Simulation summary

Crystal; Symmetry; Method; Remark; Result
MoCrMnGa; #216; r2SCAN meta-GGA; -; "μ_0M_s 1.04 T; degree of spin polarisation at the Fermi energy 46 %"
HfZr3N4; #221; r2SCAN meta-GGA; metallic, and in good metals electrons carry most of the heat; "electronic thermal conductivity from the Wiedemann–Franz law at 300 K 50 W m⁻¹ K⁻¹; B/G ratio 1.67; longitudinal sound velocity 7.40 km s⁻¹; transverse sound velocity 4.27 km s⁻¹; Debye-averaged speed of sound 4.74 km s⁻¹; Debye temp. 618 K; lower limit of lattice thermal conductivity 1.7 W m⁻¹ K⁻¹"
InSbTe3; #11; r2SCAN+rVV10; -; "elastic stiffness C44 12.0 GPa; elastic stiffness C55 11.2 GPa; elastic stiffness C66 21.9 GPa; elastic stiffness C15 -1.3 GPa; elastic stiffness C25 1.3 GPa; elastic stiffness C35 -1.0 GPa"
LiHoSn; #186; r2SCAN meta-GGA; -; "average Bader charge of Li 0.84 e; average Bader charge of Ho 1.45 e; average Bader charge of Sn -2.29 e"